Simulation summary

* GeSi2O6 (C2), neutral Si vacancy, 36-atom cell: GGA-PBEsol (remark: doubtful) total spin moment ms of the cell 4 μ_B, max. atomic spin moment ms 0.611 μ_B
* ordered Mg0.25Cd0.25Zn0.5O (Pm), Cu atom occupying a Zn lattice site (CuZn) (site 1 of 2), with 25% copper: TPSS total spin moment ms of the cell 1 μ_B, max. atomic spin moment ms 0.597 μ_B
* CsORb (I-4m2), neutral Cs vacancy (VCs), biaxially strained by -0.5% in the (001) plane, cell of 24 atoms: AM05 total spin moment ms of the cell 1 μ_B, max. atomic spin moment ms 0.127 μ_B
* manganese monoxide (R-3m), N atom occupying an O lattice site (NO), 1 of 14 replaced: LAK (remark: doubtful) total spin moment ms of the cell 0.030 μ_B, max. atomic spin moment ms 4.462 μ_B
* cadmium chromium selenide (I4_1/amd), Pb atom occupying a Cr lattice site (PbCr), 1 of 8 replaced: WC total spin moment ms of the cell 20 μ_B, max. atomic spin moment ms 2.829 μ_B
* Mg6S5Se (P3m1), As substituting for Se, 1 in 4: GGA-PBE (remark: doubtful: the moment doesn't fit the electron count, so bands are partly filled on this k-mesh) total spin moment ms of the cell 0.778 μ_B, max. atomic spin moment ms 0.436 μ_B
* ordered In0.25Ga0.75Te0.5Se0.5 (P3m1), neutral Ga-on-Se antisite defect (GaSe) (site 2 of 2), supercell of 32 atoms: PBE+D3(BJ) (remark: doubtful: the moment doesn't fit the electron count, so bands are partly filled on this k-mesh) total spin moment ms of the cell 0.556 μ_B, max. atomic spin moment ms 0.071 μ_B
* ordered InSe0.5S0.5 (R3m), Br atom occupying a S lattice site (BrS) (site 2 of 2), 1 of 8 replaced: PBE+D3(BJ) (remark: doubtful: the moment doesn't fit the electron count, so bands are partly filled on this k-mesh) total spin moment ms of the cell 0.557 μ_B, max. atomic spin moment ms 0.040 μ_B
* potassium bismuth sulfide (R-3m), neutral Bi vacancy (VBi), supercell of 28 atoms: GGA-PBE total spin moment ms of the cell 3 μ_B, max. atomic spin moment ms 0.134 μ_B
* tantala (Cmmm), N atom occupying an O lattice site (NO) (site 1 of 3), with 5% nitrogen: GGA-PBEsol total spin moment ms of the cell 1 μ_B, max. atomic spin moment ms 0.496 μ_B
* inverse spinel MgGa2O4 (Imma), Zn substituting for Ga (4-fold site), 1 in 16: r²SCAN total spin moment ms of the cell 1 μ_B, max. atomic spin moment ms 0.154 μ_B
* α-Al2O3 (R-3c), neutral Al vacancy, 40-atom cell: r²SCAN total spin moment ms of the cell 3 μ_B, max. atomic spin moment ms 0.533 μ_B
* ordered Mg0.5Cd0.5S0.5Se0.5 (P3m1), Cu atom occupying a Mg lattice site (CuMg), 1 of 9 replaced: r²SCAN total spin moment ms of the cell 1 μ_B, max. atomic spin moment ms 0.371 μ_B
* BrINi (R3m), Cl atom occupying a Br lattice site (ClBr), 1 of 8 replaced: PBE+D3(BJ) total spin moment ms of the cell 0.001 μ_B, max. atomic spin moment ms 1.271 μ_B
* Ge3SiSn2 (P3m1), neutral Sn vacancy (VSn) (site 1 of 4), supercell of 36 atoms: GGA-PBEsol (remark: doubtful) total spin moment ms of the cell 0.201 μ_B, max. atomic spin moment ms 0.012 μ_B
* CsS2Sb (P2_1/c), Cl atom occupying a S lattice site (ClS) (6-fold site), with 12.5% chlorine: PBE+D3(BJ) total spin moment ms of the cell 1 μ_B, max. atomic spin moment ms 0.756 μ_B
* Al7As5P2 (R3m), Sn atom occupying an As lattice site (SnAs) (site 4 of 5), 1 of 15 replaced: PBE+D3(BJ) (remark: doubtful: the moment doesn't fit the electron count, so bands are partly filled on this k-mesh) total spin moment ms of the cell 0.556 μ_B, max. atomic spin moment ms 0.167 μ_B
* ordered In0.125Ga0.875Se (P1), neutral Ga vacancy (VGa) (site 2 of 7), supercell of 32 atoms: PBE+D3(BJ) (remark: doubtful) total spin moment ms of the cell 0.333 μ_B, max. atomic spin moment ms 0.028 μ_B
* K2O6SbTa (P4/mmm), N atom occupying an O lattice site (NO) (next to 1 Sb and 1 Ta), with 8.33% nitrogen: HSE total spin moment ms of the cell 1 μ_B, max. atomic spin moment ms 0.621 μ_B
* S2Se2SnTi (P3m1), Cl atom occupying a S lattice site (ClS) (next to 3 Sn), 1 of 8 replaced: LDA (remark: doubtful) total spin moment ms of the cell 0.006 μ_B, max. atomic spin moment ms 0.001 μ_B
* ordered Hf0.75Zr0.25O2 (P-4m2), Ta atom occupying a Zr lattice site (TaZr), 1 of 4 replaced: revPBE total spin moment ms of the cell 1 μ_B, max. atomic spin moment ms 0.693 μ_B
* ordered Hf0.25Ti0.75O2 (Cm), N atom occupying an O lattice site (NO) (site 2 of 8), with 4.17% nitrogen: r²SCAN total spin moment ms of the cell 1 μ_B, max. atomic spin moment ms 0.556 μ_B
* Al2CdHfO6 (P-3m1), Cu atom occupying a Cd lattice site (CuCd), 1 of 4 replaced: GGA-PBE total spin moment ms of the cell 0.992 μ_B, max. atomic spin moment ms 0.649 μ_B
* KI (Immm), Te substituting for I, under -2.25% of biaxial strain in the (110) plane, 1 in 16: GGA-PBEsol total spin moment ms of the cell 1 μ_B
* C, N substituting for C in a sheet, 1 in 32: RPBE (remark: doubtful) total spin moment ms of the cell 0.500 μ_B, max. atomic spin moment ms 0.045 μ_B
* Al5GaN6 (P31m), Cd atom occupying an Al lattice site (CdAl) (site 2 of 2), with 6.67% cadmium: PBE+D3 (remark: doubtful) total spin moment ms of the cell 0.997 μ_B
* GeSi2N4 (Pm), Al substituting for Si (site 1 of 4), 1 in 8: GGA-PBEsol (remark: doubtful: the moment doesn't fit the electron count, so bands are partly filled on this k-mesh) total spin moment ms of the cell 0.702 μ_B, max. atomic spin moment ms 0.134 μ_B
* WMoSTe3 (P3m1), Bi substituting for Mo, 1 in 4: rVV10 total spin moment ms of the cell 1.048 μ_B, max. atomic spin moment ms 0.104 μ_B
* MgZnO2 (P3m1), neutral Mg vacancy (site 3 of 3), 36-atom cell: GGA-PBE (remark: doubtful: the moment doesn't fit the electron count, so bands are partly filled on this k-mesh) total spin moment ms of the cell 1.754 μ_B, max. atomic spin moment ms 0.319 μ_B
* cubic K2O3Sn2, neutral K interstitial (K_i), supercell of 28 atoms: WC (remark: doubtful) total spin moment ms of the cell 0.075 μ_B, max. atomic spin moment ms 0.011 μ_B
* Mo4Se3S5 (Cm), Sc substituting for Mo (site 2 of 4), 25% Sc: LDA (remark: doubtful) total spin moment ms of the cell 0.002 μ_B, max. atomic spin moment ms 0.001 μ_B
* γ-Si3N4 (Fd-3m), In substituting for Si (6-fold site), 1 in 12: HSEsol (remark: doubtful) total spin moment ms of the cell 0.247 μ_B, max. atomic spin moment ms 0.047 μ_B